Calculated properties

Calculations on YInW2N6 [Pmc21] with DFT-r2SCAN yield a theoretical band gap Eg of 1.70 eV.

With r2SCAN+U, we obtain for Y2NiSiO6 [C2/m] a theoretical band gap Eg of 4.29 eV.

Calculations on CaYTe2 [P63/mmc] with DFT-HSE06 yield a theoretical band gap Eg of 0.00 eV.

Calculations on Cd2Zn3O5 [Pmn21] with DFT-r2SCAN yield a theoretical band gap Eg of 0.27 eV. Measurements on Cd0.4Zn0.6O (alloy, wurtzite, P63mc) find an optical gap of 2.95 eV (direct, electrodeposited polycrystalline film, optical transmission).

With DFT-HSE06, we obtain for MnCuP [Pnma] a theoretical band gap Eg of 0.50 eV.

With r2SCAN+rVV10, we obtain for LiYZrON2 [P3m1] a theoretical band gap Eg of 2.36 eV.

With DFT-HSE06, we obtain for NaHF2 [R-3m] a theoretical band gap Eg of 9.22 eV.

With r2SCAN+rVV10, we obtain for Ni2ZnAs2 [P3m1] a theoretical band gap Eg of 0.00 eV.

Calculations on LaMn3Cr4O12 [Im-3] with DFT-r2SCAN yield a theoretical band gap Eg of 1.71 eV.

With DFT-HSE06, we obtain for AuSnO3 [Cmmm] a theoretical band gap Eg of 0.00 eV.

With DFT-r2SCAN, we obtain for Nb7Fe6B8 [P6/m] a theoretical band gap Eg of 0.00 eV.

With r2SCAN+rVV10, we obtain for BiSc2Se5 [C2/m] a theoretical band gap Eg of 1.32 eV.